Formula & Symmetry & Theory & Remark & Heat of formation [eV per atom] & experimental value \\
\hline
YbMg2Sb2 & P-3m1 & DFT (PBEsol) & - & -0.68 & - \\
Sn2SSe3 & Pmn21 & PET-OMAD-S+D3(BJ) (machine-learned potential) & - & -0.42 & - \\
KNbS₂ & P6̄m2 & MACE-MPA-0+D3(BJ) (machine-learned potential) & - & -1.36 & - \\
hexagonal Ni₃Sn & - & DFT (r2SCAN) & - & -0.13 & formation enthalpy = -99.6 kJ/mol, or -0.258 eV/atom (LT, 298 K, nominal composition Ni0.74Sn0.26, tin solution calorimetry) \\
Hf₃Rh₂Cu & P4/mmm & LAK & doubtful: it includes the strain energy of another functional's geometry & -0.61 & - \\
YHTe₂ & P2₁/m & vdW-DF2 & - & -0.82 & - \\
K₂Mg₂PBi & P4mm & PET-MAD-S 1.6 (machine-learned potential) & - & -0.69 & - \\
TiAgCu & I4mm & AM05 & - & 0.00 & - \\
HfZr₃Br₈ & R3m & DFT (LDA) & doubtful: it includes the strain energy of another functional's geometry & -1.67 & - \\
Sc₂InAlN₄ & Pm & MS2 & doubtful: it includes the strain energy of another functional's geometry & -1.19 & - \\
Rh₃Al₅ & P6̄m2 & optB86b-vdW & - & -0.58 & - \\
BeCdSe₂ & P4̄m2 & DFT (PBEsol) & - & -0.62 & - \\
AlHfPtPd & F4̄3m & SevenNet-l3i5 (machine-learned potential) & - & -0.98 & - \\
Ni₂AgSn & Cmcm & DFT (LDA) & doubtful: it includes the strain energy of another functional's geometry & -0.08 & - \\
Ba₅In & P4/mmm & DFT (PBEsol) & - & -0.14 & - \\
CuAgCd₂Ga₂Se₆ & P1 & DFT (r2SCAN) & - & -0.60 & - \\